DFT results

At the r2SCAN on HSE06 geometries level, the F-vacancy pair (F$_{O}$–Va$_{Ge}$) in argutite (GeO$_2$) (charge -2, spin 1/2, about Cs symmetry, nucleus: Ge with 6 O at 1.77 to 1.95 Å, 3.36 Å from the atom with the most spin, mean of 2 alike) (remark: the isotropic part lacks core polarization) shows an isotropic hyperfine coupling A$_{iso}$ of the ⁷³Ge nucleus of 1.91 MHz and a b(⁷³Ge) (hyperfine tensor with A∥ = a + 2b) of -0.07 MHz.
At the DD-PBE0 on HSE06 geometries level, the Ge-H pair (Ge$_{Si}$–H$_{i}$) in alpha-quartz SiO$_2$ (charge 0, spin 1/2, about C1 symmetry, nucleus: Ge with 3 O at 1.74 to 1.80 Å, part of the defect and with the most spin) (remark: this charge is never the stable one; the isotropic part lacks core polarization) shows an isotropic hyperfine coupling A$_{iso}$ of the ⁷³Ge nucleus of -747 MHz and a b(⁷³Ge) (hyperfine tensor with A∥ = a + 2b) of -23.2 MHz.
According to r2SCAN on HSE06 geometries, the B–vacancy pair (B$_{Ge}$–Va$_{Ge}$) in Ge (at the measured lattice, charge 0, spin 1/2, about Cs symmetry, nucleus: Ge with 4 Ge at 2.45 to 2.46 Å, 4.09 Å from the atom with the most spin) (remark: sensitive to the k-mesh; rough, as it's sensitive to the k-mesh; the isotropic part lacks core polarization) has an isotropic hyperfine coupling A$_{iso}$ of the ⁷³Ge nucleus of -14.5 MHz and a b(⁷³Ge) (hyperfine tensor with A∥ = a + 2b) of -2.10 MHz.
At the HSE06 level, interstitial Fe in zinc-blende SiGe (an ordered alloy, charge 0, spin 1, about Td symmetry, nucleus: Ge with 4 Si at 2.39 to 2.42 Å and 1 Fe at 2.80 Å, 2.8 Å from the atom with the most spin, mean of 6 alike) (remark: the isotropic part lacks core polarization) shows an isotropic hyperfine coupling A$_{iso}$ of the ⁷³Ge nucleus of -4.75 MHz and a b(⁷³Ge) (hyperfine tensor with A∥ = a + 2b) of 0.49 MHz.